Simulation summary

crystalline WAlN2 on ZrO2 by r²SCAN with HSE06 band edges (remark: a learned potential made the glass; doubtful) → p-type SBH 3.948 eV
cubic BaSnO3 (110) covered by trigonal Ge3N4 (10-10) by r²SCAN+rVV10 with HSE06 band edges → VBO (Ge3N4 relative to BaSnO3) 2.36 eV, CBO (Ge3N4 relative to BaSnO3) 3.60 eV
Mo2N/Ge (110) metal-semiconductor junction by r²SCAN with HSE06 band edges (remark: this method failed its lab check) → n-type SBH 0.69 eV, p-type SBH -0.04 eV
junction between InxGa1−xAs (x = 0.75) and In0.8125Ga0.1875As0.125P0.875, coherently strained to (001)-oriented InP by HSE06 + spin-orbit coupling → CBO (In0.8125Ga0.1875As0.125P0.875 relative to In0.75Ga0.25As) 0.416 eV, VBO (In0.75Ga0.25As relative to In0.8125Ga0.1875As0.125P0.875) 0.395 eV, calculated bandgap of In0.75Ga0.25As 0.448 eV, calculated bandgap of In0.8125Ga0.1875As0.125P0.875 1.259 eV
bilayer In2S5 by r²SCAN+rVV10 → layer-breathing force constant per unit area (Kz) 83.4 GPa/nm, tangential stiffness 35.8 GPa/nm, gap between the layers' outermost nuclei 2.554 angstrom
B0.7Sc0.3O0.91N0.39/GaN insulator-semiconductor interface by dielectric-dependent PBE0 (remark: a learned potential made the glass) → calculated forbidden gap width of the dielectric 6.181 eV
tetragonal TiSb2 (110) on a tetragonal Mg2NF (001) substrate by r²SCAN+rVV10 with HSE06 band edges (remark: this method failed a lab check: a barrier's change between two metals on one substrate) → n-type SBH 1.33 eV, p-type SBH 2.34 eV
rhombohedral RbNdO2 (0001) covered by tetragonal HfO2 (101) by r²SCAN+rVV10 with HSE06 band edges (remark: 4f levels left out) → VBO (HfO2 relative to RbNdO2) -5.11 eV, CBO (HfO2 relative to RbNdO2) -3.59 eV
cubic Co (111) on hexagonal BN (0001) by r²SCAN+rVV10 (remark: this method failed a lab check: work of separation) → ideal work of separation 1.07 J/m²
amorphous Ta0.7La0.3O2.2 on monolayer MoSe2 by dielectric-dependent PBE0 (remark: a learned potential made the glass; this method failed its lab check) → calculated forbidden gap width of the dielectric 5.727 eV
cubic InTe (100) on tetragonal Ca4Sb2O (001) by r²SCAN+rVV10 (remark: this method failed a lab check: work of separation) → ideal work of separation 0.49 J/m²
Hf (10-10)–1L h-BN interface by r²SCAN+rVV10 with HSE06 band edges → n-type SBH 1.865 eV, p-type SBH 3.756 eV
SrGe/H-terminated diamond (110) metal-semiconductor junction by r2SCAN meta-GGA → specific interface energy γi -0.09 J/m²
Fm-3m PbTe(100) on Fm-3m CaS(100) by r²SCAN+rVV10 → ideal work of separation 0.40 J/m², shortest interatomic distance across the interface 3.03 angstrom, dipole-induced potential shift at the interface 0.49 eV
Ru3Pd on Al2O3 by r²SCAN with HSE06 band edges (remark: a learned potential made the glass; doubtful) → p-type SBH 3.686 eV
largely disordered Pt3Lu on HfO2, interfacial oxygen 4.5 nm⁻² by r2SCAN meta-GGA (remark: a learned potential made the glass) → electrode work function (WF) after interface cleavage 4.159 eV
cubic LaMg3 (111) on rhombohedral ZrCl2 (0001) by r²SCAN+rVV10 → shortest interatomic distance across the interface 2.94 angstrom, dipole-induced potential shift at the interface -1.10 eV
junction between AlxGa1−xP (x = 0.875) and GaP, coherently strained to (001)-oriented GaP by HSE06 + spin-orbit coupling → CBO (GaP relative to Al0.875Ga0.125P) 0.534 eV, VBO (Al0.875Ga0.125P relative to GaP) -0.519 eV, calculated bandgap of Al0.875Ga0.125P 2.203 eV, calculated bandgap of GaP 2.218 eV
Im-3m W(110) on P-4m2 InGaSb2(100) [zincblende (110)] by r²SCAN+rVV10 with HSE06 band edges (remark: this method failed a lab check: a barrier's change between two metals on one substrate) → n-type SBH -0.27 eV, p-type SBH 0.39 eV
Se substituting for Si at the C49-TiSi2(131)/Si(111) interface, 1.3×10¹⁴ cm⁻² by HSE06 hybrid DFT (remark: a nearly equal site gives another shift; the reference site may not be converged; an idealized interface; the same calculation in r2SCAN failed its lab check) → dopant segregation energy (interface minus Si bulk) -2.14 eV, dopant segregation energy, C49-TiSi2 bulk to interface -1.78 eV, transfer energy of the impurity from bulk Si to bulk C49-TiSi2 -0.37 eV
junction between KTaxNb1−xO3 (x = 0.25) and CaZrO3, coherently strained to (001)-oriented SrTiO3 by a dielectric-dependent hybrid + spin-orbit coupling → VBO (KTa0.25Nb0.75O3 relative to CaZrO3) 0.197 eV, calculated bandgap of KTa0.25Nb0.75O3 3.118 eV, calculated bandgap of CaZrO3 6.229 eV
2D heterostructure GaSe/WSeTe by HSE06 with r²SCAN's spin-orbit shift → calculated bandgap of WSeTe 1.493 eV, calculated bandgap of GaSe 2.983 eV
rhombohedral Bi (0001) on a tetragonal TlSe (100) substrate by r²SCAN+rVV10 with HSE06 band edges (remark: this method failed a lab check: a barrier's change between two metals on one substrate) → n-type SBH -0.01 eV, p-type SBH 0.53 eV
monolayer SnS on TiC(100) by r²SCAN+rVV10 → energy per unit area to separate the interface into unrelaxed slabs 0.607 J/m², interface distance d 2.953 angstrom, contact work function 4.639 eV, shift of the vacuum level caused by the 2D overlayer -0.126 eV
crystalline Ti3Nb on amorphous ZrO2 with 4.5 O/nm² between them by r2SCAN meta-GGA (remark: a learned potential made the glass; this method failed its lab check) → gate electrode EWF 3.536 eV
cubic AcH2 (111) on orthorhombic RuB2 (100) by r²SCAN+rVV10 → ideal work of separation 2.49 J/m², shortest interatomic distance across the interface 1.29 angstrom, contact potential difference Φ(AcH2) − Φ(RuB2) -2.69 eV
Sn in place of Si at the interface of TiSi(111) on Si(001), 1.12×10¹⁴ per cm² by HSE06 hybrid DFT (remark: an idealized interface; the same calculation in r2SCAN failed its lab check) → ΔE vs. main interface site (Si site, Si interior) 0.54 eV, relative energy (Si site in the 3rd Si atomic layer vs. main interface site) 0.28 eV, energy at the substitutional site in the second Si atomic layer relative to the main interface site 0.04 eV, relative energy when substituting for Si in the first Si atomic layer (main interface site = 0) 0.00 eV, energy at the Si site in bulk TiSi relative to the main interface site 1.84 eV
cubic ZrRu (110) on an orthorhombic SrSi6N8 (100) substrate by r²SCAN+rVV10 with HSE06 band edges (remark: this method failed a lab check: a barrier's change between two metals on one substrate) → n-type SBH 1.55 eV, p-type SBH 2.89 eV
F-43m GaSb(110) on P-4m2 InGaAs2(100) [zincblende (110)], fit 3 by r²SCAN+rVV10 → work of separation W_sep 0.84 J/m², shortest interatomic distance across the interface 2.44 angstrom, dipole-induced energy shift at the interface -0.16 eV
tetragonal MoO2 (100) on an orthorhombic YScO3 (110) substrate by r²SCAN+rVV10 with HSE06 band edges (remark: this method failed a lab check: a barrier's change between two metals on one substrate) → n-type SBH 3.22 eV, p-type SBH 3.08 eV
crystalline ZrAlN2 on amorphous ZrO2 by r2SCAN meta-GGA (remark: a learned potential made the glass) → electrode work function (WF) after interface cleavage 3.061 eV, work per unit area to separate the interface without relaxation 3.097 J/m²
2D heterostructure WSSe/WS2 by r²SCAN+rVV10 → binding energy per unit area 18.01 meV/Å^2, interlayer separation 3.519 angstrom, interface dipole (ID) -0.042 eV